Calculated properties

formula; symmetry; method; remark; energy relative to the composition-weighted average of InN and AlN in their P63mc forms [meV atom⁻¹]
AlIn₂N₃; No. 36; PW91; doubtful: it includes the strain energy of another functional's geometry; 15.30
ordered Al₀.₈₇₅In₀.₁₂₅N; No. 156; LDA; doubtful: it includes the strain energy of another functional's geometry; 35.14